Calculated properties

crystal & space group & expt. & functional & result \\
\hline
tetragonal NbHg & P4/nmm & - & DFT-r2SCAN & density 12.54 g/cm³; energy above competing phases 162 meV/atom; cohesive energy 3.28 eV/atom; states at Fermi level 0.54 per eV per atom \\
scheelite-type hafnium(IV) silicate & - & density 7.76 g/cm³ (scheelite type) & DFT-r2SCAN & density 7.71 g/cm³; energy above competing phases 71 meV/atom; cohesive energy 7.11 eV/atom \\